First-principles data

Formula; System; Functional; Remark; Result
regular Si-Si bond with added H and OH near the interface of nitrided SiO2 on Si(001); 1.2 Å into the Si from interface 1; HSE; "one site in one model; a lower structure may be missing; not checked against measurements"; "passivation reaction energy (negative if exothermic) exchanging atoms with H2 molecules and O2 molecules (Fermi level at mid-gap of Si) -3.12 eV; passivation reaction energy (negative if exothermic) from H2O (Fermi level at mid-gap of Si) -0.5 eV"
O vacancy with added H and OH near the interface of amorphous SiO2 on amorphous InGaZnO4 (model 2); 5.7 Å into the amorphous SiO2 from interface 1; r²SCAN; "one site in one model; a lower structure may be missing; not checked against measurements"; "ΔE_pass vs. gas-phase H₂ and O₂ molecules, negative if exothermic, EF at the mid-gap of a-InGaZnO₄ -4.32 eV; passivation reaction energy (negative if exothermic) from H2O (Fermi level at mid-gap of amorphous InGaZnO4) -1.83 eV"